{"formula": "Mg2CrF6", "sg": "P42/mnm", "xc": "r2SCAN+U", "mean Bader basin volume V_Bader of Mg [Å3]": 4.5, "mean Bader basin volume V_Bader of Cr [Å3]": 10.2, "mean Bader basin volume V_Bader of F [Å3]": 13.9}
{"formula": "RbKHg2Br6", "sg": "R3", "xc": "r2SCAN+rVV10", "mean Bader basin volume V_Bader of Rb [Å3]": 29.8, "mean Bader basin volume V_Bader of K [Å3]": 24.1, "mean Bader basin volume V_Bader of Hg [Å3]": 20.9, "mean Bader basin volume V_Bader of Br [Å3]": 38.1}
{"formula": "Au4Cu3Ti", "sg": "Pmma", "xc": "DFT-r2SCAN", "mean Bader basin volume V_Bader of Ti [Å3]": 9.6, "mean Bader basin volume V_Bader of Cu [Å3]": 11.5, "mean Bader basin volume V_Bader of Au [Å3]": 19.1}
{"formula": "ZnIn4Sn", "sg": "P21/c", "xc": "DFT-r2SCAN", "mean Bader basin volume V_Bader of Zn [Å3]": 18.1, "mean Bader basin volume V_Bader of In [Å3]": 26.2, "mean Bader basin volume V_Bader of Sn [Å3]": 29.7}
{"formula": "Pt4Sc4Y5", "sg": "I4/m", "xc": "DFT-r2SCAN", "mean Bader basin volume V_Bader of Y [Å3]": 18.7, "mean Bader basin volume V_Bader of Sc [Å3]": 13.9, "mean Bader basin volume V_Bader of Pt [Å3]": 38.2}
{"formula": "AgAuI6", "sg": "P-1", "xc": "r2SCAN+rVV10", "mean Bader basin volume V_Bader of Ag [Å3]": 22.0, "mean Bader basin volume V_Bader of Au [Å3]": 22.8, "mean Bader basin volume V_Bader of I [Å3]": 41.8}
{"formula": "YTe5", "sg": "Cmcm", "xc": "r2SCAN+rVV10", "mean Bader basin volume V_Bader of Y [Å3]": 15.7, "mean Bader basin volume V_Bader of Te [Å3]": 39.5}
{"formula": "Au5Sc4La", "sg": "P4/mmm", "xc": "DFT-r2SCAN", "mean Bader basin volume V_Bader of La [Å3]": 22.6, "mean Bader basin volume V_Bader of Sc [Å3]": 11.0, "mean Bader basin volume V_Bader of Au [Å3]": 27.9}
{"formula": "VMgAc2O6", "sg": "R-3", "xc": "r2SCAN+U", "mean Bader basin volume V_Bader of Mg [Å3]": 4.3, "mean Bader basin volume V_Bader of Ac [Å3]": 19.8, "mean Bader basin volume V_Bader of V [Å3]": 6.6, "mean Bader basin volume V_Bader of O [Å3]": 12.3}
{"formula": "TiPtZn2", "sg": "P21/m", "xc": "DFT-r2SCAN", "mean Bader basin volume V_Bader of Ti [Å3]": 10.0, "mean Bader basin volume V_Bader of Pt [Å3]": 22.3, "mean Bader basin volume V_Bader of Zn [Å3]": 13.4}
{"formula": "CsIn2NpBr6", "sg": "R3", "xc": "r2SCAN+U", "mean Bader basin volume V_Bader of Cs [Å3]": 40.4, "mean Bader basin volume V_Bader of In [Å3]": 33.6, "mean Bader basin volume V_Bader of Np [Å3]": 22.8, "mean Bader basin volume V_Bader of Br [Å3]": 43.4}
{"formula": "V6Ge2P", "sg": "P-62m", "xc": "DFT-r2SCAN", "mean Bader basin volume V_Bader of V [Å3]": 11.3, "mean Bader basin volume V_Bader of Ge [Å3]": 19.1, "mean Bader basin volume V_Bader of P [Å3]": 16.7}
{"formula": "CdPd(CN)6", "sg": "Fm-3m", "xc": "DFT-r2SCAN", "mean Bader basin volume V_Bader of Cd [Å3]": 14.8, "mean Bader basin volume V_Bader of Pd [Å3]": 12.4, "mean Bader basin volume V_Bader of C [Å3]": 11.3, "mean Bader basin volume V_Bader of N [Å3]": 21.3}
{"formula": "RhOsCsP2", "sg": "I-4m2", "xc": "DFT-r2SCAN", "mean Bader basin volume V_Bader of Cs [Å3]": 34.0, "mean Bader basin volume V_Bader of Os [Å3]": 19.6, "mean Bader basin volume V_Bader of Rh [Å3]": 17.5, "mean Bader basin volume V_Bader of P [Å3]": 21.3}
{"formula": "B2 MgLi", "sg": "Pm-3m", "xc": "DFT-r2SCAN", "mean Bader basin volume V_Bader of Li [Å3]": 4.1, "mean Bader basin volume V_Bader of Mg [Å3]": 36.3}
{"formula": "Sc2MgAg2", "sg": "P4/mbm", "xc": "DFT-r2SCAN", "mean Bader basin volume V_Bader of Sc [Å3]": 12.8, "mean Bader basin volume V_Bader of Mg [Å3]": 11.0, "mean Bader basin volume V_Bader of Ag [Å3]": 33.9}
{"formula": "In2Li3", "sg": "R-3m", "xc": "DFT-r2SCAN", "mean Bader basin volume V_Bader of Li [Å3]": 4.1, "mean Bader basin volume V_Bader of In [Å3]": 41.3}
{"formula": "PtPd5Sc2", "sg": "Pbam", "xc": "DFT-r2SCAN", "mean Bader basin volume V_Bader of Sc [Å3]": 9.7, "mean Bader basin volume V_Bader of Pd [Å3]": 17.3, "mean Bader basin volume V_Bader of Pt [Å3]": 19.7}
{"formula": "Au2V3Ti3", "sg": "Pmm2", "xc": "DFT-r2SCAN", "mean Bader basin volume V_Bader of Ti [Å3]": 11.4, "mean Bader basin volume V_Bader of V [Å3]": 13.2, "mean Bader basin volume V_Bader of Au [Å3]": 25.2}
{"formula": "Rh2TiGe", "sg": "I4/mmm", "xc": "DFT-r2SCAN", "mean Bader basin volume V_Bader of Rh [Å3]": 16.6, "mean Bader basin volume V_Bader of Ti [Å3]": 9.1, "mean Bader basin volume V_Bader of Ge [Å3]": 14.1}
{"formula": "BaCa3Ni2", "sg": "C2/m", "xc": "r2SCAN+rVV10", "mean Bader basin volume V_Bader of Ba [Å3]": 36.3, "mean Bader basin volume V_Bader of Ca [Å3]": 28.1, "mean Bader basin volume V_Bader of Ni [Å3]": 34.4}
{"formula": "NiHf2Si3", "sg": "Fmmm", "xc": "DFT-r2SCAN", "mean Bader basin volume V_Bader of Hf [Å3]": 13.7, "mean Bader basin volume V_Bader of Ni [Å3]": 15.7, "mean Bader basin volume V_Bader of Si [Å3]": 16.4}
{"formula": "TlNaK2O3", "sg": "P21/c", "xc": "DFT-r2SCAN", "mean Bader basin volume V_Bader of K [Å3]": 20.9, "mean Bader basin volume V_Bader of Na [Å3]": 8.9, "mean Bader basin volume V_Bader of Tl [Å3]": 21.7, "mean Bader basin volume V_Bader of O [Å3]": 19.4}
{"formula": "TiPdAl5", "sg": "P4/mmm", "xc": "DFT-r2SCAN", "mean Bader basin volume V_Bader of Ti [Å3]": 12.3, "mean Bader basin volume V_Bader of Pd [Å3]": 32.4, "mean Bader basin volume V_Bader of Al [Å3]": 13.8}